First-principles data

the reaction Mo(PhEt)2* → Mo(cyclo[C(CHCH3)CHCHCHCHCH])(PhEt)* + H* on Mo(110) precovered with 9.1 NH per nm², 1.75 nm² cell, PhEt: ethylbenzene by harmonic transition-state theory on RPBE//rev-vdW-DF2 (remark: the layer rearranges into a higher form than its reference, and a lower one may exist; any barrier to entering the layer is left out; may be too fast, as any rise to the separated fragments isn't counted) => log10 of the reactive sticking coefficient at 300 °C, neglecting site blocking by the layer -28.3
the reaction RuCp2* → Ru(cyclo[CCHCHCHCH])(Cp)* + H* on Ru(0001) precovered with 5.0 O per nm², 1.59 nm² cell by harmonic transition-state theory on RPBE//rev-vdW-DF2 (remark: any barrier to entering the layer is left out; may be too fast, as any rise to the separated fragments isn't counted) => log10 of the reactive sticking coefficient at 300 °C, neglecting site blocking by the layer -11.8
bond scission of adsorbed AlH2Cl that gives AlH2* and Cl* on iridium (111) by harmonic transition-state theory on rev-vdW-DF2 (remark: this method missed its lab check on barriers; the barrier may be far too high, as the path may not begin at the reactant's lowest pose) => log10 of the reactive uptake coefficient per gas-surface collision at T = 300 °C 0.0
the reaction Rh(acac)(cod)* → Rh(CH3C(O)CHC(CH2)O)(cod)* + H* on Rh(111) precovered with 0.6 acac per nm², 1.57 nm² cell, acac: acetylacetonate, cod: 1,5-cyclooctadiene by harmonic transition-state theory on RPBE//rev-vdW-DF2 (remark: any barrier to entering the layer is left out; may be too fast, as any rise to the separated fragments isn't counted) => log10 of the reactive sticking coefficient at 300 °C, neglecting site blocking by the layer -16.8